1. Ir(111) on Ru-ended RuSi(111) (caesium chloride structure): r2SCAN+rVV10 (remark: this method failed its lab check) work of separation 4.00 J/m², work of adhesion (at most twice the metal's surface energy) 4.00 J/m², contact angle 68 degrees